formula  symmetry  theory  magnetization M [μB/atom]
rhombohedral zinc hexafluorogermanate  R-3  DFT (r2SCAN)  0.0
tetragonal TiBeK2O4  I-4  r2SCAN+rVV10  0.0
monoclinic GaCsTeS  Cc  DFT (r2SCAN)  0.0
Ta4VC5  I4/m  revTPSS  0.0